Calculated properties

## rutile GeO2 (P42/mnm), N on O's site next to N on O's site, charge -1, spin 1/2, about C1 symmetry, nucleus: Ge with 2 N at 1.83 to 1.91 Å and 4 O at 1.89 to 2.00 Å, 1.91 Å from the atom with the most spin
r2SCAN on HSE06 geometries results
quadrupole coupling eQVzz/h of ⁷³Ge: -32.5 MHz
net spin on the atom (in its Voronoi cell): -0.011 electrons